{"compound": "gaseous aniline", "system": "C atom (bonded to H and 2 C; C-C 1.39 to 1.40 Å; one of 2 alike), single molecule in vacuum", "method": "r²SCAN on r²SCAN+rVV10 geometries", "Bader charge of C (ground state) [e]": 0.14, "Bader charge of C (with the core hole, counting its charge) [e]": -1.23}
{"compound": "amorphous HfO2 with 6.7 OH per nm²", "system": "C atom (bonded to 3 H and Al; 0.2 Å below the adsorbate-free surface's top heavy atom) of intact adsorbed AlMe2(OiPr), coverage 0.84 per nm²", "method": "r²SCAN on r²SCAN+rVV10 geometries", "remark": "one small patch, and a learned potential made the glass", "Bader charge of C (ground state) [e]": -0.73, "Bader charge of C (with the core hole, counting its charge) [e]": -1.34, "adsorbate's gain of Bader electrons with the core hole (which overstates the charge transfer)": 0.11}
{"compound": "bare NiAl(110)", "system": "C atom (in C4F4; bonded to 2 F and C) of reacted hexafluorobutadiene (split into 2 × F (on Al) and C4F4 (on Al and Ni)), coverage 1.08 per nm²", "method": "r²SCAN on r²SCAN+rVV10 geometries", "remark": "other products may be lower", "Bader charge of C (ground state) [e]": 1.06, "Bader charge of C (with the core hole, counting its charge) [e]": 0.24, "adsorbate's gain of Bader electrons with the core hole (which overstates the charge transfer)": 0.86}
{"compound": "uncovered (110) face of molybdenum", "system": "C atom (in C6H13S; bonded to 2 H, C and S) of reacted HexSH (split into C6H13S (on Mo) and H (on Mo)), at a coverage of 0.89/nm²", "method": "r²SCAN on r²SCAN+rVV10 geometries", "remark": "other products may be lower", "Bader charge of C (ground state) [e]": -0.08, "Bader charge of C (with the core hole, counting its charge) [e]": -1.06, "adsorbate's gain of Bader electrons with the core hole (which overstates the charge transfer)": 0.75}
{"compound": "β-Si₃N₄", "system": "complex of a C substitutional on N and a Ge substitutional on Si (C(N)–Ge(Si)), charge +1, on the N site with 3 Si at 1.73 Å, atom: C with 1 N at 1.69 Å, 2 Si at 1.89 to 1.90 Å and 1 Ge at 1.95 Å, part of the defect", "method": "r2SCAN meta-GGA", "Bader charge of C (ground state) [e]": -1.50}
{"compound": "gaseous bis(cyclopentadienyl)magnesium (MgCp2)", "system": "C atom (bonded to H, 2 C and Mg; one of 10 alike), single molecule in vacuum", "method": "r²SCAN on r²SCAN+rVV10 geometries", "Bader charge of C (ground state) [e]": -0.22, "Bader charge of C (with the core hole, counting its charge) [e]": -1.30}
{"compound": "Cl-terminated Si(100)-(2×1) (one Cl per dimer atom)", "system": "C atom (in C6H10; bonded to 3 H and C; one of 2 alike) of reacted 3-hexyne (turned into C6H10Cl (with Cl from the slab, on Si)), at a coverage of 0.85/nm²", "method": "r²SCAN on r²SCAN+rVV10 geometries", "remark": "other products may be lower", "Bader charge of C (ground state) [e]": 0.04, "Bader charge of C (with the core hole, counting its charge) [e]": -1.10, "adsorbate's gain of Bader electrons with the core hole (which overstates the charge transfer)": 0.20, "range of the initial-state C 1s shifts over the like atoms (highest less lowest) [eV]": 0.16}
{"compound": "α-cristobalite SiO₂(101) surface with 4.9 single silanol groups per nm²", "system": "C atom (in C6H17HfN2O; bonded to 3 H and N; 3.1 Å above the adsorbate-free surface's top heavy atom) of the adsorbed product of the step O-Hf(NEtMe)3* + H2O → O-Hf(NEtMe)2(OH)* + HNEtMe (earlier: Hf(NEtMe)4 binds at O-H and loses NEtMe as HNEtMe), at a coverage of 0.61/nm²", "method": "r²SCAN on r²SCAN+rVV10 geometries", "remark": "the product may have lower forms", "Bader charge of C (ground state) [e]": 0.35, "Bader charge of C (with the core hole, counting its charge) [e]": -0.77, "adsorbate's gain of Bader electrons with the core hole (which overstates the charge transfer)": 0.08}
{"compound": "uncovered (0001) face of ruthenium", "system": "C atom (bonded to O, and to Ru of the surface) of intact adsorbed CO, at a coverage of 0.99/nm²", "method": "r²SCAN on r²SCAN+rVV10 geometries", "Bader charge of C (ground state) [e]": 0.89, "Bader charge of C (with the core hole, counting its charge) [e]": 0.23, "adsorbate's gain of Bader electrons with the core hole (which overstates the charge transfer)": 1.06}
{"compound": "bare a-InGaZnO₄", "system": "C atom (bonded to 3 H and C; C-C 1.53 Å; 0.6 Å above the adsorbate-free surface's top heavy atom) of intact adsorbed GaEt3, at a coverage of 0.86/nm²", "method": "r²SCAN on r²SCAN+rVV10 geometries", "remark": "one small patch, and a learned potential made the glass; partly dissociated, with a bond stretched by over 18%; at best metastable, as a reacted form is lower", "Bader charge of C (ground state) [e]": -0.05, "Bader charge of C (with the core hole, counting its charge) [e]": -1.13, "adsorbate's gain of Bader electrons with the core hole (which overstates the charge transfer)": 0.09}
{"compound": "a-Al₂O₃ (7.2 OH/nm²)", "system": "C atom (bonded to N and 3 C) of intact adsorbed tBuNH2, at a coverage of 0.90/nm²", "method": "r²SCAN on r²SCAN+rVV10 geometries", "remark": "one small patch, and a learned potential made the glass; the surface is metastable, as it has a lower form", "Bader charge of C (ground state) [e]": 0.39, "Bader charge of C (with the core hole, counting its charge) [e]": -0.72, "adsorbate's gain of Bader electrons with the core hole (which overstates the charge transfer)": 0.10}
{"compound": "OH-terminated m-ZrO₂(1̄11) (4.5 bridging OH nm⁻²)", "system": "C atom (bonded to H, O and 2 C) of intact adsorbed iPrOH, at a coverage of 0.75/nm²", "method": "r²SCAN on r²SCAN+rVV10 geometries", "remark": "a bond of the surface opens", "Bader charge of C (ground state) [e]": 0.49, "Bader charge of C (with the core hole, counting its charge) [e]": -0.57, "adsorbate's gain of Bader electrons with the core hole (which overstates the charge transfer)": 0.16}
{"compound": "uncovered (0001) face of cobalt", "system": "C atom (in C2H5S; bonded to 3 H and C) of reacted EtSH (split into C2H5S (on Co) and H (on Co)), at a coverage of 1.19/nm²", "method": "r²SCAN on r²SCAN+rVV10 geometries", "remark": "other products may be lower", "Bader charge of C (ground state) [e]": 0.02}
{"compound": "clean TiN(100) slab", "system": "C atom (bonded to 2 H, C and S) of intact adsorbed BuSH, at a coverage of 0.86/nm²", "method": "r²SCAN on r²SCAN+rVV10 geometries", "remark": "the hole is probably overscreened in this small cell", "Bader charge of C (with the core hole, counting its charge) [e]": -1.08, "adsorbate's gain of Bader electrons with the core hole (which overstates the charge transfer)": 0.79}
{"compound": "gaseous N,N'-diisopropyl-N'',N''-dimethylguanidine (Hguan)", "system": "C atom (bonded to 3 H and C; C-C 1.52 Å; one of 2 alike), single molecule in vacuum", "method": "r²SCAN on r²SCAN+rVV10 geometries", "Bader charge of C (ground state) [e]": 0.01, "Bader charge of C (with the core hole, counting its charge) [e]": -1.08, "range of the initial-state C 1s shifts over the like atoms (highest less lowest) [eV]": 0.19}
{"compound": "bare CoSi2(111), ending in a Si-Co-Si trilayer", "system": "C atom (in C4H10Ga; bonded to 3 H and C; one of 2 alike) of reacted GaEt3 (split into C4H10Ga (on Co and Si) and C2H5 (on Si)), coverage 0.91 per nm²", "method": "r²SCAN on r²SCAN+rVV10 geometries", "remark": "other products may be lower", "Bader charge of C (ground state) [e]": 0.03, "Bader charge of C (with the core hole, counting its charge) [e]": -1.07, "adsorbate's gain of Bader electrons with the core hole (which overstates the charge transfer)": 0.47}